DFT results

- rhombohedral CdGa₄P₄S (R3m): DFT-r2SCAN static relative permittivity 11.1
- Aurivillius-phase BaBi₂Nb₂O₉: DFT-r2SCAN (remark: has imaginary modes; without LO-TO splitting) highest Γ-point phonon frequency 795 cm^-1
- Sr2CrO5 (C2/m), electrons: HSE06+SOC (remark: The electrons are so heavy that they may hop rather than move in bands, which the calculation assumes) Seebeck coefficient S at T = 300 K and doping concentration 1e+18 cm⁻³ -790 uV/K, Seebeck coefficient S at T = 300 K and doping concentration 1e+19 cm⁻³ -592 uV/K, Seebeck coefficient S at T = 300 K and doping concentration 1e+20 cm⁻³ -394 uV/K, Seebeck coefficient S at T = 300 K and doping concentration 1e+21 cm⁻³ -199 uV/K
- Sb2AsS2 (C2/m): r²SCAN+rVV10 (remark: has imaginary modes; without LO-TO splitting) highest Γ-point phonon frequency 328 cm^-1
- 3R-WSe₂: r²SCAN and r²SCAN+rVV10 static relative permittivity 11.8; vs observed: WSe2 (P63/mmc): static permittivity = 9 (along c)
- YVO3 (C2/c): r²SCAN+U rms vibrational amplitude of yttrium along a single axis at T = 0 K 0.037 Å, rms vibrational amplitude of vanadium along a single axis at T = 0 K 0.036 Å, rms vibrational amplitude of oxygen along a single axis at T = 0 K 0.055 Å
- orthorhombic antiperovskite Ba₃GeO: r²SCAN+rVV10 (remark: without LO-TO splitting) highest Γ-point phonon frequency 306 cm^-1
- hexagonal Ca₆GaN₅ (P6₃/mcm): DFT-r2SCAN cell volume per atom 17.3 Å^3/atom
- Ga3O3(AsO4) (R3m): DFT-r2SCAN (remark: without LO-TO splitting) highest Γ-point phonon frequency 967 cm^-1
- orthorhombic ZnVO₃ (Cmcm): r²SCAN+U mean phonon frequency ⟨ω⟩ for Zn atoms 185 cm^-1, mean phonon frequency ⟨ω⟩ for V atoms 378 cm^-1, mean phonon frequency ⟨ω⟩ for O atoms 434 cm^-1
- orthorhombic Ga₂AlN₃ (Imm2), CB electrons: r²SCAN+SOC Seebeck coefficient S at T = 900 K and doping concentration 1e+18 cm⁻³ -450 uV/K, Seebeck coefficient S at T = 900 K and doping concentration 1e+19 cm⁻³ -257 uV/K, Seebeck coefficient S at T = 900 K and doping concentration 1e+20 cm⁻³ -98 uV/K
- Mg6HfS8 (Fm-3m): DFT-r2SCAN average on-site IFC (Mg) 73 N/m, average on-site IFC (Hf) 192 N/m, average on-site IFC (S) 116 N/m